{"compound": "aminated monoclinic HfO2(001), with 3.8 bridging NH2 and 3.8 bridging OH per nm²", "system": "S atom (bonded to 2 H, and to Hf of the surface; donating an H bond to O) of intact adsorbed H2S, coverage 0.95 per nm²", "method": "HSE06 ΔSCF on r²SCAN+rVV10 geometries", "remark": "not checked against measurements; the surface is metastable, as it has a lower form", "core-level S 2p3/2 binding-energy shift (relative to S bonded to 2 H in gaseous H2S) [eV]": -1.69}